Simulation summary

DFT (r2SCAN) run on CaTaS3 (space group Cmcm, #63) finished: density ρ = 4.99 g/cc, cohesive energy = 5.23 eV atom⁻¹, N(E_F) = 0.261 per eV per atom